Calculated properties

Calculations on BeSiAsP (I2_12_12_1, no. 24) (at 600 K) with r2SCAN yield a median free path of the heat carriers of 270 nm, a median heat-carrier speed of 3.8 km/s and a κ-weighted median phonon relaxation time of 67 ps.
With r2SCAN+rVV10, we obtain for ordered In0.75Al0.25Sb (I-42m, no. 121) an average frequency weighted by the In partial VDOS of 115 cm-1, an average frequency weighted by the Al partial VDOS of 271 cm-1 and an average frequency weighted by the Sb partial VDOS of 122 cm-1.